Calculated properties

At the HSE06 level, the (100) surface of TaNb2C3 in P4/nmm (7.9 Å film) shows a calculated energy gap of 0.00 eV. At the PBEsol level, Al1 Au2 La1 Zn1 in I-4m2, #119 shows a calculated energy gap of 0.00 eV. At the HSE06 level, the (110) face of Hf3 Mg1 N1 in Cmcm, #63 (12.5-Å-thick slab) shows a calculated energy gap of 0.00 eV. According to HSEsol, Al1 As1 Ca2 Ge1 in P21/m, #11 has a calculated energy gap of 0.38 eV. According to HSE12s, Ba2 N3 Nb1 in C2/c, #15 has a calculated energy gap of 2.98 eV. According to HSE06, the (010) face of Cu1 Ga3 In1 in P21/m, #11 (3.9-Å-thick slab) has a calculated energy gap of 0.00 eV. According to r²SCAN+D3(BJ), Pt1 S1 Se3 V1 in Cm, #8 (remark: doubtful: so small a gap may close between the k-points) has a calculated energy gap of 0.09 eV. At the HSE06 level, the (110) face of Cr1 Ta8 in I4/mmm, #139 (20.6-Å-thick slab) shows a calculated energy gap of 0.00 eV. According to PBEsol, the (11-20) surface of YSc2Pd4Zn in R-3m (6.8 Å film) has a calculated energy gap of 0.00 eV. According to rMS-RPBEl, the (0001) face of Au2 In2 Ni3 in R-3m, #166 (13.3-Å-thick slab) has a calculated energy gap of 0.00 eV. According to r2SCAN, Mo2 Ta1 W2 in R-3m, #166 has a calculated energy gap of 0.00 eV. At the BEEF-vdW level, P2 Pr1 Ru2 in I4/mmm, #139 shows a calculated energy gap of 0.00 eV. At the HSE06 level, Cu5 Rh1 in P4/mmm, #123 shows a calculated energy gap of 0.00 eV. At the HSEsol level, the (0001) face of Al1 Zn4 in R-3m, #166 (10.9-Å-thick slab) shows a calculated energy gap of 0.00 eV. At the HSE06 level, Cs3 F1 H2 in I4/mmm, #139 shows a calculated energy gap of 3.64 eV. At the HSE06 level, a (101) film of Ta5W4Zn (about 13 Å thick ({510} on the underlying cubic axes), with Nb for the outermost Ta) shows a calculated energy gap of 0.00 eV.